| Compound | Symmetry | System | Method | Remark | Result |
|---|---|---|---|---|---|
| AlTi<sub>2</sub>C | P6<sub>3</sub>/mmc | interstitial P diffusion | PBEsol on rescaled r2SCAN geometries | not checked against measurements | migration barrier for diffusion within the (001) plane (without zero-point energy) 0.37 eV; migration barrier for diffusion within the (001) plane (with zero-point energy from r2SCAN) 0.35 eV |
| Ti | P6<sub>3</sub>/mmc | interstitial S diffusion | r2SCAN | not checked against measurements | migration barrier for diffusion within the (001) plane (without zero-point energy) 1.18 eV; migration barrier for diffusion within the (001) plane (with zero-point energy) 1.15 eV |